Simulation summary

A surface O atom (bonded to 3 Mo, and to Si of the adsorbate; 0.1 Å above the adsorbate-free surface's top heavy atom) beside intact adsorbed SiF4 on p(2×1)-O/Mo(110) (0.5 ML, threefold hollow) (adsorption density 0.89 nm⁻²) was studied in r2SCAN+rVV10 (remark: partly dissociated, with a bond stretched by over 18%; at best metastable, as a reacted form is lower), where its min. O-Mo bond distance equals 2.11 Å, its longest O–Mo bond equals 2.20 Å and its O–Si bond length to the adsorbate equals 1.72 Å.